Relaxed structures from a DFT study of self-trapped holes (a peroxide at charge +2) in amorphous In-Zn oxide (In:Zn = 1:2)

They can include metastable forms and reference structures, such as a clean host or a free molecule. Learned potentials proposed many of the starting structures, and made any amorphous part.

A periodic cell (In24O84Zn48, charge +2), relaxed in r2SCAN:
156
Lattice="12.5277 0 0 0 12.5277 0 0 0 12.5277" pbc="T T T"
Zn 10.39 2.423 0.017
O 10.772 11.78 0.149
In 5.253 0.897 0.237
O 1.742 6.688 0.408
Zn 4.613 7.937 0.432
O 5.383 3.123 0.521
O 9.295 6.483 0.45
O 6.625 8.469 0.574
O 7.324 1.136 0.773
O 9.074 3.629 0.841
O 11.472 9.144 0.847
O 1.365 12.065 0.853
O 8.029 10.869 1.09
In 3.194 2.973 1.21
Zn 12.081 0.097 1.36
In 0.912 9.849 1.611
O 11.233 1.764 1.692
Zn 5.206 5.624 1.693
In 7.174 3.154 1.774
O 11.862 5.04 1.777
Zn 9.828 5.185 1.84
Zn 10.295 10.494 1.817
Zn 12.5 3.249 1.997
O 7.009 5.231 2.02
O 4.058 1.122 2.072
O 4.26 7.37 2.232
Zn 7.621 9.041 2.181
Zn 2.281 0.332 2.331
O 3.61 4.683 2.343
In 2.338 6.468 2.381
In 7.863 0.071 2.466
O 1.547 2.272 2.46
O 12.095 11.058 2.669
O 2.692 9.859 2.943
O 1.815 8.605 3.123
O 9.28 9.41 3.112
O 9.688 12.216 3.287
O 8.44 2.207 3.385
O 6.13 12.274 3.392
O 9.644 5.866 3.645
Zn 7.639 6.139 3.551
In 10.444 1.681 3.728
O 5.879 3.114 3.673
O 6.899 7.964 3.694
Zn 10.151 7.866 3.832
O 11.996 7.556 3.871
Zn 4.909 7.937 3.902
In 11.972 5.464 3.956
In 4.852 1.305 4.092
O 11.874 3.256 4.107
Zn 4.276 4.271 4.126
O 1.565 5.59 4.1
O 1.788 12.513 4.196
In 1.167 2.041 4.584
Zn 9.288 10.818 4.57
In 12.419 11.426 4.667
Zn 5.934 11.035 4.797
Zn 0.792 8.319 4.949
O 3.334 2.674 4.967
O 4.41 6.092 5.017
O 4.742 9.486 5.009
In 7.545 3.102 5.082
In 2.984 10.771 5.079
O 11.632 0.754 5.254
O 7.357 5.276 5.359
Zn 7.616 8.667 5.375
O 4.45 12.265 5.477
O 1.108 10.083 5.603
O 7.639 10.656 5.645
O 9.335 7.808 5.656
Zn 2.536 5.827 5.777
O 10.729 10.586 5.828
O 11.39 5.415 6.032
O 9.366 3.423 6.215
In 9.306 5.714 6.164
O 6.409 1.838 6.267
O 0.826 2.731 6.538
Zn 11.52 3.476 6.457
In 5.814 6.187 6.543
O 1.494 7.312 6.511
O 6.551 8.119 6.926
Zn 10.191 9.022 6.892
Zn 10.92 12.241 6.932
Zn 4.968 9.189 7.026
Zn 5.073 0.488 7.137
In 2.893 2.721 7.063
Zn 12.386 6.597 7.222
O 3.306 10.038 7.234
O 2.889 4.797 7.425
O 2.332 0.672 7.599
O 9.259 0.28 7.662
In 7.81 11.387 7.676
Zn 9.269 2.204 7.813
Zn 6.238 2.993 7.867
Zn 2.438 8.264 7.889
O 12.518 11.774 8.027
O 6.027 4.936 8.137
O 8.783 6.418 8.148
O 11.427 8.151 8.118
O 4.551 2.079 8.199
O 4.257 7.419 8.196
O 8.81 9.653 8.216
O 5.834 11.58 8.247
O 11.209 2.472 8.284
In 0.504 1.391 8.398
In 2.112 11.274 8.366
Zn 7.719 8.035 8.55
O 12.18 5.351 8.739
Zn 12.16 9.873 8.753
Zn 4.14 5.463 8.861
O 7.847 2.871 8.975
Zn 1.497 4.889 8.97
Zn 7.916 4.907 9.161
O 1.451 9.277 9.252
O 1.798 2.935 9.401
In 10.655 6.75 9.579
Zn 11.248 3.797 9.697
Zn 4.818 7.993 9.923
O 2.383 6.272 10.033
Zn 5.143 12.02 9.999
In 3.83 2.284 10.137
O 9.752 4.914 10.1
Zn 9.319 9.935 10.102
O 6.664 8.421 10.241
O 11.101 10.72 10.16
O 3.07 11.836 10.169
Zn 7.711 1.615 10.442
O 4.263 4.259 10.382
O 0.314 0.91 10.608
Zn 11.06 0.124 10.698
O 5.813 1.234 10.669
O 8.018 11.273 10.706
O 9.446 8.113 10.81
O 7.305 5.291 11.047
In 1.503 7.884 11.068
O 9.499 1.278 11.171
Zn 0.901 2.769 11.219
O 12.078 6.915 11.255
O 3.752 8.608 11.371
Zn 3.206 10.424 11.521
Zn 1.847 0.158 11.599
O 11.718 3.609 11.619
Zn 5.706 4.467 11.653
Zn 3.03 5.41 11.717
In 7.684 7.211 11.744
Zn 9.076 4.739 11.835
Zn 11.866 10.249 11.824
In 6.754 10.204 11.933
O 3.233 1.527 11.984
O 5.023 11.347 11.976
O 1.329 9.767 12.068
O 4.787 6.084 12.343
Zn 8.847 12.237 12.262
O 1.829 3.972 12.437
Zn 0.174 5.365 12.499
Zn 10.714 7.662 12.471

A periodic cell (In24O84Zn48, charge +2), relaxed in HSE06:
156
Lattice="12.5277 0 0 0 12.5277 0 0 0 12.5277" pbc="T T T"
Zn 10.384 2.436 0.019
In 5.249 0.926 0.216
O 10.776 11.768 0.151
O 1.739 6.684 0.422
Zn 4.633 7.921 0.444
O 5.381 3.135 0.525
O 9.277 6.506 0.458
O 6.641 8.474 0.556
O 7.295 1.145 0.806
O 9.062 3.636 0.836
O 1.363 12.065 0.832
O 11.471 9.145 0.852
O 8.01 10.879 1.111
In 3.191 2.974 1.203
Zn 12.081 0.093 1.345
In 0.901 9.846 1.61
O 11.236 1.76 1.69
Zn 5.197 5.597 1.694
In 7.173 3.141 1.783
O 11.864 5.036 1.786
Zn 9.835 5.188 1.833
Zn 10.306 10.492 1.834
O 4.048 1.119 2.041
Zn 12.497 3.241 2.011
O 6.99 5.193 2.055
O 4.261 7.355 2.243
Zn 7.628 9.031 2.183
Zn 2.268 0.329 2.316
O 3.603 4.661 2.355
In 2.353 6.458 2.375
In 7.843 0.069 2.473
O 1.555 2.27 2.461
O 12.106 11.062 2.668
O 2.675 9.858 2.942
O 1.835 8.624 3.094
O 9.283 9.404 3.116
O 9.667 12.218 3.274
O 8.453 2.205 3.389
O 6.122 12.268 3.398
Zn 7.655 6.127 3.549
O 9.651 5.865 3.638
In 10.448 1.669 3.708
O 5.88 3.06 3.699
O 6.902 7.952 3.691
Zn 10.152 7.857 3.844
O 11.992 7.546 3.883
Zn 4.919 7.935 3.901
In 4.814 1.279 4.044
In 11.981 5.466 3.951
O 11.88 3.246 4.098
Zn 4.283 4.239 4.128
O 1.568 5.623 4.091
O 1.791 12.516 4.19
In 1.168 2.032 4.574
Zn 9.294 10.817 4.565
In 12.425 11.423 4.656
Zn 5.922 11.039 4.813
Zn 0.819 8.309 4.923
O 3.329 2.652 4.971
O 4.425 6.061 5.031
O 4.723 9.487 5.005
In 7.56 3.067 5.085
In 2.983 10.783 5.088
O 11.626 0.737 5.223
O 7.387 5.233 5.348
Zn 7.611 8.658 5.376
O 4.445 12.285 5.474
O 1.113 10.084 5.564
O 7.636 10.649 5.638
O 9.325 7.791 5.66
Zn 2.542 5.841 5.78
O 10.736 10.581 5.821
O 11.391 5.404 6.017
O 9.377 3.414 6.213
In 9.319 5.697 6.16
O 6.501 1.844 6.343
Zn 11.519 3.461 6.443
O 0.825 2.704 6.522
In 5.863 6.135 6.502
O 1.486 7.316 6.514
O 6.528 8.07 6.899
Zn 10.178 9.017 6.888
Zn 10.93 12.234 6.922
Zn 4.902 9.097 6.996
Zn 5.128 0.528 7.117
In 2.879 2.714 7.056
Zn 12.367 6.604 7.209
O 3.287 10.061 7.228
O 2.87 4.786 7.421
O 9.268 0.263 7.663
O 2.324 0.692 7.651
In 7.814 11.389 7.652
Zn 9.265 2.191 7.804
Zn 6.247 3.007 7.913
Zn 2.401 8.283 7.904
O 0 11.782 8.03
O 6.02 4.953 8.132
O 8.787 6.404 8.128
O 11.417 8.159 8.12
O 4.538 2.106 8.19
O 4.224 7.462 8.22
O 8.785 9.652 8.202
O 11.216 2.472 8.291
O 5.875 11.644 8.256
In 0.502 1.4 8.415
In 2.118 11.289 8.377
Zn 7.706 8.02 8.519
O 12.175 5.37 8.738
Zn 4.134 5.479 8.828
Zn 12.164 9.882 8.765
O 7.875 2.89 8.997
Zn 1.492 4.9 8.968
Zn 7.936 4.919 9.174
O 1.446 9.295 9.275
O 1.786 2.949 9.41
In 10.673 6.762 9.585
Zn 11.238 3.817 9.693
Zn 4.82 8.016 9.939
O 2.368 6.285 10.042
Zn 5.145 12.047 9.999
In 3.82 2.32 10.12
O 9.763 4.951 10.121
Zn 9.307 9.93 10.085
O 6.673 8.407 10.223
O 11.091 10.716 10.165
O 3.071 11.818 10.178
O 4.267 4.28 10.363
Zn 7.717 1.629 10.451
O 0.308 0.915 10.608
Zn 11.057 0.12 10.695
O 5.811 1.264 10.669
O 8.016 11.244 10.743
O 9.46 8.111 10.801
O 7.301 5.319 11.049
In 1.506 7.88 11.09
O 9.491 1.262 11.194
Zn 0.897 2.779 11.221
O 12.084 6.927 11.263
O 3.758 8.61 11.397
Zn 3.208 10.418 11.529
Zn 1.855 0.174 11.583
O 11.718 3.612 11.617
Zn 5.701 4.482 11.646
Zn 3.027 5.411 11.708
In 7.7 7.237 11.714
Zn 9.059 4.774 11.848
Zn 11.869 10.248 11.827
O 3.237 1.548 11.955
In 6.744 10.23 11.975
O 5.032 11.37 11.977
O 1.327 9.752 12.084
Zn 8.864 12.21 12.269
O 1.837 3.971 12.444
O 4.773 6.072 12.36
Zn 0.18 5.363 12.508
Zn 10.714 7.664 12.47
